MgCl2(10-14), reaction Mg(CH3)2* → Mg vacancy + Mg(CH3)2(g) at a top Mg atom (originally bonded to 5 Cl), 1.56 nm² cell by r²SCAN+rVV10 (remark: not checked against measurements) => energy required for desorption of the etch product 2.34 eV
amorphous Si₃N₄, surface groups: 4.3 NH₂/nm² + 4.3 NH/nm², reaction N-H* + MoO2Br2 → N-MoO2Br* + HBr at a full inhibitor layer of acetic acid (bound by AcOH + NH2* → C2H3O2* + NH3; 4.3 per nm²), cell footprint 1.16 nm², gas pressure set to 10 Pa by transition-state theory on rev-vdW-DF2//r²SCAN+rVV10 (remark: not checked against measurements; its edge-sharing tetrahedra may be unusually reactive; one patch of a glass that a learned potential made; the slab has a lower form; with estimated vibrations) => kB T² d ln k/dT for the reaction from the adsorbed state at 400 °C 1.45 eV, log10 of the surface reaction rate constant relative to the adsorbed state, k in s⁻¹, T = 400 °C 2.4, decadic logarithm of the reverse reaction rate constant, k in s⁻¹, at 400 °C 9.9, log10 of the fraction of impinging molecules that react at 400 °C -9.7
atomic H adsorbed on Si(111), with one H on each top Si atom, coverage of 0.87 nm⁻² by r²SCAN+rVV10 (remark: not checked against measurements; at best metastable, as a reacted form is lower in r2SCAN+rVV10; a bond of the surface opens) => E_ads (negative for stable adsorption) -0.81 eV, energy of adsorption from half an isolated H₂ molecule 1.53 eV
TiC (titanium carbide) [Fm3̄m, no. 225], vacancy-mediated migration of cobalt, Ti-site species + V_Ti pair, chemical-potential range cut off by elemental precipitation or spontaneous vacancies, stability against other compounds not imposed by RPBE on r²SCAN geometries (remark: the same calculation in r2SCAN missed its lab check; an upper bound; a lower path may be missing; diffusion in real samples may be far faster) => Ea for diffusion, equilibrium cv, Ti-rich 8.63 eV, Ea for diffusion, equilibrium cv, C-rich 8.13 eV
intermetallic K₃Au₅Pb [Imma, no. 74], structure optimized with r2SCAN, axes chosen so that b > c > a by HSE06 => average Fermi velocity 6.93 ×10⁵ m/s
one Ne atom on free-standing monolayer 1H-WSe2 with two Se vacancies, one in each face and as close as they can be by transition-state theory on RPBE-D3(0) on r²SCAN+rVV10 geometries (remark: not checked against measurements; bonds of the sheet break open; new bonds form within the sheet; rough, by a factor of ten or more; no tunnelling) => per-pore rate of crossing the membrane barrier as log₁₀(r/s⁻¹), from the free gas at 25 °C and 1 bar -84.3, per-pore rate of crossing the membrane barrier as log₁₀(r/s⁻¹), from the free gas at 400 °C and 1 bar -33.7
polar orthorhombic (Pca21) HfO2 with Sc on 6.25% of the cation sites, compensating vacancies on 1.56% of the O sites and uncompensated vacancies on 1.56% of the O sites, stress-free, one quasi-random Hf30Sc2O62 cell, uniform polarization reversal through the tetragonal structure by PBEsol (remark: not checked against measurements) => energy difference between the reversed and initial states at fixed dopant positions 13.7 meV per formula unit, ferroelectric polarization Ps along c, half of the total reversal 2P_s 50.9 μC cm⁻²
the reaction MoOCl3* → MoCl3* + O* on Si-terminated Mo3Si(110) by RPBE//rev-vdW-DF2 (remark: this method puts whole depositions too far uphill) => ΔE_rxn (species adsorbed separately) -0.31 eV